Calculated properties

| Formula | System | Functional | Remark | IR band intensity per simulation cell (sum over both field directions parallel to the surface) [km/mol] |
|---|---|---|---|---|
| (101) surface of α-cristobalite SiO<sub>2</sub> with 4.9 Q³ silanols/nm² | band of the bend of OH bonded to Si (mixed with the motion of the slab's own bonds; the lower in wavenumber of 2 such; 2 modes per cell) at the reacting site after the step O-SiMe3* + ZrCl4 → O-ZrCl3* + SiMe3Cl (earlier: SiMe3(NMe2) binds at O-H and loses NMe2 as HNMe2), cell area 1.6 nm² | PBEsol | not checked against measurements; the product may have lower forms; less sure, as it couples to atoms that were held; rough, from few k-points | 320 |